{"compound": "Si-O cleavage by aqueous acetic acid in a Si(OSiH₃)₂(OH)-OSiH₃ cluster representing SiO₂", "system": "explicit solvation by 3 further H2O, 1 mol dm⁻³ etchant, by an associative mechanism", "method": "ωB97M-V/C-PCM//B3LYP-D4", "remark": "this method missed its lab check", "Gibbs energy of activation at 25 °C taken as the largest increase from the reactants or any preceding minimum [kJ mol⁻¹]": 89.1, "log10 of the pseudo-first-order Eyring rate constant per bond in s⁻¹ at 25 °C and 1 mol/L etchant": -2.8}
{"compound": "the aqueous cleavage of the Ge-O bond of GeF3-OGe(OH)3 (a cluster model of GeO2) by HCl", "system": "3 further explicit waters, etchant at 1 mol/L, its parts already together, associative path", "method": "ωB97M-V/SMD//B3LYP-D4", "remark": "this method missed its lab check", "Gibbs energy of activation at 25 °C taken as the largest increase from the reactants or any preceding minimum [kJ mol⁻¹]": 24.8, "log10 of the Eyring rate constant per bond (s⁻¹) at 25 °C and 1 M preassociated etchant": 8.5}
{"compound": "Si–Si bond-breaking reaction between OH⁻ and Si(GeH₃)(SiH₃)(OH)-SiH₃, a cluster model for SiGe, in water", "system": "explicit solvation by 3 further H2O, 1 mol dm⁻³ etchant, by an associative mechanism", "method": "PBE0-D3(BJ)/SMD//B3LYP-D4", "remark": "this method missed its lab check", "Gibbs energy of activation at 25 °C taken as the largest increase from the reactants or any preceding minimum [kJ mol⁻¹]": 61.8, "log10 of the pseudo-first-order Eyring rate constant per bond in s⁻¹ at 25 °C and 1 mol/L etchant": 2.0}
{"compound": "aqueous-phase scission of the germanium–oxygen bond in GeF₃-OGe(OH)₃ (a molecular model for GeO₂) by H₂O₂ (whose oxygen–oxygen bond stays intact)", "system": "3 additional explicit waters, etchant concentration 1 mol/L, associative mechanism, alternative to the lowest-energy path located", "method": "ωB97M-V/C-PCM//B3LYP-D4", "remark": "this method missed its lab check; rough, as a constrained structure stands in for a saddle", "Gibbs energy of activation at 25 °C taken as the largest increase from the reactants or any preceding minimum [kJ mol⁻¹]": 47.0}
{"compound": "cleavage of the Si–N bond of the silicon nitride cluster model Si(NH₂)F₂-N(SiH₃)₂ by HF in aqueous solution", "system": "explicit solvation by 3 further H2O, 1 mol dm⁻³ etchant, by an associative mechanism", "method": "ωB97M-V/SMD//B3LYP-D4", "remark": "this method missed its lab check; ωB97M-V's Si-N barriers are far below those from measured etch rates", "Gibbs energy of activation at 25 °C taken as the largest increase from the reactants or any preceding minimum [kJ mol⁻¹]": 38.0, "log10 of the pseudo-first-order Eyring rate constant per bond in s⁻¹ at 25 °C and 1 mol/L etchant": 6.1, "log10 k_Eyring (second order, per bond, k in L mol⁻¹ s⁻¹, dilute limit, 25 °C)": 6.1}
{"compound": "the aqueous cleavage of the Ga-O bond of Ga(OH)2(H2O)-OZn(OH)(H2O)2 (a cluster model of an oxide of In, Ga, Zn or Sn, such as IGZO or ITO) by F⁻", "system": "3 further explicit waters, etchant at 1 mol/L, a path on which the metal first binds the new group", "method": "ωB97M-V/SMD//B3LYP-D4", "remark": "this method missed its lab check; the metal has fewer neighbors than in many solids, so may react far more easily than its film; the metal may hold too few waters; ωB97M-V's barriers on metals are below measured ones; forms with a further bridge, which can be much lower, were left out", "Gibbs energy of activation at 25 °C taken as the largest increase from the reactants or any preceding minimum [kJ mol⁻¹]": 27.8, "log10 of the pseudo-first-order Eyring rate constant per bond in s⁻¹ at 25 °C and 1 mol/L etchant": 7.9}
{"compound": "the aqueous cleavage of the Si-F bond of Si(OH)F2-F by water (helped by HF)", "system": "3 further explicit waters, etchant at 1 mol/L, an alternative to the lowest path found, associative path", "method": "ωB97M-V/SMD//B3LYP-D4", "remark": "this method missed its lab check", "Gibbs energy of activation at 25 °C taken as the largest increase from the reactants or any preceding minimum [kJ mol⁻¹]": 68.9}
{"compound": "aqueous cleavage of the B-N bond of B(OH)2-NHB(NH2)2 (a cluster model of boron nitride) by water (helped by H3PO4)", "system": "3 additional explicit waters, etchant concentration 1 mol/L, associative mechanism, alternative to the lowest-energy path located", "method": "ωB97M-V/SMD//B3LYP-D4", "remark": "this method missed its lab check", "Gibbs energy of activation at 25 °C taken as the largest increase from the reactants or any preceding minimum [kJ mol⁻¹]": 45.5}
{"compound": "acid hydrolysis of the Si–N bond in the silicon nitride cluster model Si(NH₂)₂(OH)-NHSiH₃ by H₃O⁺ in aqueous solution", "system": "no further explicit waters, etchant at 1 mol/L, an alternative to the lowest path found, associative path", "method": "DLPNO-CCSD(T)/CBS//B3LYP-D4 plus ωB97M-V/SMD solvation", "remark": "this method missed its lab check; with so few waters the separated reactants lie too high, so the etchant seems too reactive; ωB97M-V's Si-N barriers are far below those from measured etch rates", "Gibbs energy of activation at 25 °C taken as the largest increase from the reactants or any preceding minimum [kJ mol⁻¹]": 137.9}
{"compound": "breaking of the silicon-silicon bond in SiH₂(OH)-SiF₃ (a molecular model of silicon) by HF under aqueous conditions", "system": "explicit solvation by 3 further H2O, 1 mol dm⁻³ etchant, by an associative mechanism", "method": "ωB97M-V/SMD//B3LYP-D4", "remark": "this method missed its lab check", "largest free energy barrier at 25 °C measured from the reactants or any preceding on- or off-pathway minimum [kJ mol⁻¹]": 30.9, "log10 of the pseudo-first-order Eyring rate constant per bond in s⁻¹ at 25 °C and 1 mol/L etchant": 7.4}
{"compound": "SiH₂(OH)-GeH₃ + CH3C(O)OOH reaction in water (Si-Ge bond oxidation, cluster model of SiGe)", "system": "alternative to the lowest reaction path found, via single-step oxidation, 3 extra explicit waters, c(etchant) = 1 mol/L", "method": "ωB97M-V/SMD//B3LYP-D4", "remark": "this method missed its lab check; ωB97M-V's barriers for Ge and SiGe are far above those from measured etch rates", "Gibbs energy of activation at 25 °C taken as the largest increase from the reactants or any preceding minimum [kJ mol⁻¹]": 95.9}
{"compound": "breaking of the silicon-silicon bond in Si(OH)₃-SiH₃ (a molecular model of silicon) by HF under aqueous conditions", "system": "explicit solvation by 6 further H2O, 1 mol dm⁻³ etchant, by an associative mechanism", "method": "ωB97M-V/SMD//B3LYP-D4", "remark": "this method missed its lab check", "Gibbs energy of activation at 25 °C taken as the largest increase from the reactants or any preceding minimum [kJ mol⁻¹]": 71.1, "log10 of the pseudo-first-order Eyring rate constant per bond in s⁻¹ at 25 °C and 1 mol/L etchant": 0.3, "log10 k_Eyring (second order, per bond, k in L mol⁻¹ s⁻¹, dilute limit, 25 °C)": 0.3}